First-principles data

Crystal; Symmetry; experiment; Method; Remark; Result
CaB2C2; I4/mcm; -; r²SCAN; -; magnetic moment 0.00 μB per atom
Nb5Bi2Na7O21; R3; -; r²SCAN; -; magnetic moment 0.00 μB per atom
Nb15MnC16; Im-3m; -; r²SCAN; -; "shear modulus 188 GPa; Young's modulus 464 GPa"
Fe2O3; C2/m; Fe2O3 (corundum, R-3c): bulk modulus 206.6 GPa; r2SCAN+U; -; bulk modulus 163 GPa
Al3Hf2C4; P63/mmc; -; r²SCAN; -; volume 11.7 Å³ per atom
AlZn2CuS4(101); I-42m; -; RPBE; on (101), O next to Cu and Zn, H to S; "barrier to splitting adsorbed H2O in RPBE 0.47 eV; transition-state energy for splitting H2O in RPBE -0.16 eV; energy of H2O's fragments side by side in RPBE -0.27 eV"
zinc-blende BeSe; F-43m; -; the study of doping limits (r2SCAN, against HSE06's band edges); -; "n-type doping limit below the conduction-band bottom 0.38 eV; p-type doping limit above the valence-band top -0.71 eV"
SbAsTe2S; P21/c; -; HSE06+D3; -; "calculated least direct gap 0.92 eV; calculated band gap with spin-orbit coupling 0.60 eV; density 5.84 g/cm³; energy above competing phases 74 meV/atom"